Calculated properties

## paraelectric LiNbO₃
r²SCAN + SOC results
magnitude of the valence-band spin splitting: 0.00 meV
spin-splitting coefficient αVB: 0.00 eV Å
spin splitting ΔCB: 0.00 meV
spin-splitting coefficient αCB: 0.00 eV Å

## YMgAu4 in C2/m
r²SCAN results
CIE 1976 lightness: 83
color coordinate a*: -4
CIELAB b*: 13
CIE 1976 a,b chroma: 14

## intermetallic Sc₂TiRh₃ in P4/mmm
r²SCAN results
mean atomic volume: 16.0 A^3/atom

## intermetallic Mg₂Ir₃Al₉ in Cmcm
r²SCAN results
Ir-5d N(EF) per eV per Ir atom: 0.28
Al-3p N(EF) per eV per Al atom: 0.28

## intermetallic La₃Pd₂CuIn₃ in P6̄2m
r²SCAN results
calculated electronic band gap: 0.00 eV

## intermetallic Ti₈Ta₂Rh in C2/m
r²SCAN results
DOS at EF with SOC: 1.01 per eV per atom
E_coh (SOC): 5.37 eV atom⁻¹

## VMn₃Ga₂C₂ (vanadium manganese gallium carbide) in P3m1
r²SCAN results
remark: metallic, and in good metals electrons carry most of the heat
K/μ: 1.54
longitudinal sound velocity vL: 6.65 km/s
S-wave velocity VS: 3.93 km/s
average acoustic velocity: 4.35 km/s
Debye temperature θD: 573 K
κ_min: 1.6 W/m·K

## Heusler PrCu₂In
r²SCAN results
average Bader charge of Pr: 1.34 e
average Bader charge of Cu: -0.56 e
average Bader charge of In: -0.22 e

## LiSrGaN₂ (lithium strontium gallium nitride) in C2/m
r²SCAN results
effective hole mass parallel to b: 1.4 m₀
hole mass 29° off [101̄]: 2.0 m₀
hole mass 9° off [101]: 3.5 m₀

## K₅AuO₂I₂ in Pbam
r²SCAN+rVV10 results
EFG tensor eigenvalue Vzz for O: 10.8 ×10²¹ V/m²
ηQ(O): 0.03
absolute value of the nuclear quadrupole coupling constant of oxygen: 6.71 MHz
maximum oxygen nuclear quadrupole resonance (NQR) frequency: 2.01 MHz
EFG tensor eigenvalue Vzz for I: 2.58 ×10²¹ V/m²
ηQ(I): 0.08

## AcCrPuO₆ (actinium chromium plutonium oxide) in P3̄1c
r²SCAN+U results
Cr 3d electron count per atom (filled states): 4.0
DOS-weighted average of E − E_VBM over occupied Cr 3d states: -2.37 eV
Ac 6d electron count per atom (filled states): 0.9
DOS-weighted average of E − E_VBM over occupied Ac 6d states: -3.54 eV
Ac 5f electron count per atom (filled states): 0.4
DOS-weighted average of E − E_VBM over occupied Ac 5f states: -2.85 eV

## intermetallic NbMnNiPt in Pmmm
r²SCAN results
magnetization M: 0.47 μ_B/atom